{"compound": "Pt₂Sn₂TiSe₁₀", "space_group": "C2/m, no. 12", "system": "freestanding sheet, thickness 1 layer", "method": "r²SCAN+D3(BJ)", "mean distance to the closest neighbouring atom [angstrom]": 2.558, "thickness d from the bottommost to the topmost atom [angstrom]": 3.183, "lattice constant a [angstrom]": 3.724, "unit-cell parameter b [angstrom]": 32.19}
{"compound": "PdPtTe₂Se₂", "space_group": "P2₁/c, no. 14", "system": "(010) surface, 16.3 Å thick film", "method": "r²SCAN", "mean distance to the closest neighbouring atom [angstrom]": 2.573, "film thickness (nucleus to nucleus) [angstrom]": 14.68, "closest atom–atom distance [angstrom]": 2.462}
{"compound": "BiSc₆O₁₂", "space_group": "R3̄, no. 148", "system": "(112̄0) surface, 9.4 Å thick film", "method": "r²SCAN", "mean distance to the closest neighbouring atom [angstrom]": 2.025, "film thickness (nucleus to nucleus) [angstrom]": 8.322, "closest atom–atom distance [angstrom]": 1.944}
{"compound": "Co₂Fe₂Mn₃", "space_group": "R3̄m, no. 166", "system": "(112̄0) surface, 6.1 Å thick film", "method": "GGA-PBEsol", "remark": "doubtful", "mean distance to the closest neighbouring atom [angstrom]": 2.369, "film thickness (nucleus to nucleus) [angstrom]": 4.904, "closest atom–atom distance [angstrom]": 2.330}
{"compound": "CuBa₂O₄", "space_group": "I4/mmm, no. 139", "system": "(001) surface, 12.8 Å thick film", "method": "r²SCAN", "mean distance to the closest neighbouring atom [angstrom]": 2.157, "film thickness (nucleus to nucleus) [angstrom]": 10.22, "closest atom–atom distance [angstrom]": 1.884}
{"compound": "Eu₂CN₂Cl₂", "space_group": "C2/m, no. 12", "system": "(010) surface, 10.3 Å thick film", "method": "GGA-PBEsol", "mean distance to the closest neighbouring atom [angstrom]": 2.053, "film thickness (nucleus to nucleus) [angstrom]": 8.514, "closest atom–atom distance [angstrom]": 1.235}
{"compound": "Mo₅V₄", "space_group": "C2/m, no. 12", "system": "(110) surface, 11.2 Å thick film", "method": "r²SCAN", "mean distance to the closest neighbouring atom [angstrom]": 2.535, "film thickness (nucleus to nucleus) [angstrom]": 9.707, "closest atom–atom distance [angstrom]": 2.423}
{"compound": "Ga₂Mg", "space_group": "I4/mmm, no. 139", "system": "(110) surface, 4.3 Å thick film", "method": "r²SCAN", "mean distance to the closest neighbouring atom [angstrom]": 2.820, "film thickness (nucleus to nucleus) [angstrom]": 2.269, "closest atom–atom distance [angstrom]": 2.714}
{"compound": "GaIn₂Mg₃", "system": "(010)-cut slab, approximately 14 Å in thickness, {110}-oriented in the parent tetragonal frame, germanium in place of the outermost gallium", "method": "GGA-PBEsol", "mean distance to the closest neighbouring atom [angstrom]": 2.943, "thickness d from the bottommost to the topmost atom [angstrom]": 11.61, "nearest-neighbour distance from a substitution site to the rest of the slab [angstrom]": 2.847}
{"compound": "CdNaAs", "space_group": "Pnma, no. 62", "system": "(010) surface, 8.9 Å thick film", "method": "r²SCAN", "mean distance to the closest neighbouring atom [angstrom]": 2.759, "film thickness (nucleus to nucleus) [angstrom]": 6.918, "closest atom–atom distance [angstrom]": 2.609}
{"compound": "Fe₄B₃", "space_group": "C2/c, no. 15", "system": "(001) surface, 3.7 Å thick film", "method": "GGA-PBEsol", "mean distance to the closest neighbouring atom [angstrom]": 1.905, "film thickness (nucleus to nucleus) [angstrom]": 2.753, "closest atom–atom distance [angstrom]": 1.767}
{"compound": "NpO2", "space_group": "Fm-3m", "system": "(110) surface, 5.6 Å film", "method": "GGA-PBEsol", "mean distance to the closest neighbouring atom [angstrom]": 2.241, "film thickness (nucleus to nucleus) [angstrom]": 3.662, "closest atom–atom distance [angstrom]": 2.194}